[HISS] monoclinic HfO2, substitutional Al impurity at the Hf site, spin state with total moment 1 μB for defect charge 0 and 0 μB for defect charge -1 (remark: the same atoms are lower as another defect; such values missed their lab check): relaxation energy (charge 0, from the geometry of charge -1) = 1.50 eV, Huang Rhys factor (charge 0, from the geometry of charge -1) = 45, effective phonon energy (charge 0, along the 0/-1 configuration coordinate) = 29 meV, relaxation energy (charge -1, from the geometry of charge 0) = 1.59 eV, Huang Rhys factor (charge -1, from the geometry of charge 0) = 46, effective phonon energy (charge -1, along the 0/-1 configuration coordinate) = 31 meV
[HISS] β-Si3N4, complex formed by a H interstitial and a substitutional P impurity at the Si site, total magnetic moment 0 μB for q = +2 and 1 μB for q = +1, metastable configuration at q = +2 (remark: a lower electronic state was found; it has rearranged away from the named sites; one charge is never the lowest (negative U); the pair isn't bound at some charges; such values missed their lab check): relaxation energy (charge +2, from the geometry of charge +1) = 4.95 eV